At the r2SCAN+rVV10 level, a (103)-oriented surface of In3SbTe2 (indium antimony telluride) [Immm] shows a surface energy σ of 0.42 J/m².
According to r2SCAN meta-GGA, La4Os6O19 [I23] has a net spin moment of 0.07 μ_B/atom.